HSE06 on r2SCAN geometries run on InP (F-43m), periodically ordered alloy containing 1 C_In per 8 In lattice sites, electrically neutral F-43m cell of In7CP8, shear loading along [11-2] on (111), fully relaxed apart from the imposed shear (remark: on a coarse k-mesh that may miss the band edges) finished: band gap at the r2SCAN peak stress (highest occupied to lowest unoccupied level, zero if the solute adds carriers) = 0.00 eV
r2SCAN + Boltzmann transport with a constant mean free path run on Y4RuCd (F-43m), r2SCAN structure (remark: this method missed its lab check; the bands' parts of the mean Hall coefficient nearly cancel, so unequal scattering could change even its sign) finished: apparent carrier concentration from the magnitude of the mean Hall coefficient at 295 K = 4.28 ×10²² cm⁻³, 295 K Hall mobility per nm of MFP = 0.229 cm² V⁻¹ s⁻¹
r2SCAN+rVV10 run on Mo(110) (clean surface), reaction benzotriazole → C6H4N3* + H* (by C-H scission), surface cell area 1.12 nm² (remark: this method missed its lab check on barriers) finished: activation barrier from the adsorbed state = 0.76 eV, transition-state level, with the zero of energy at the separated reactants = -3.33 eV
ωB97M-V/SMD//B3LYP-D4 run on the aqueous cleavage of the Si-Si bond of SiH2(OH)-SiF3 (a cluster model of silicon) by OH⁻, 3 further explicit waters, etchant at 1 mol/L, associative path (remark: this method missed its lab check) finished: electronic energy of the exit-channel complex relative to the separated-reactant asymptote = -179.8 kJ/mol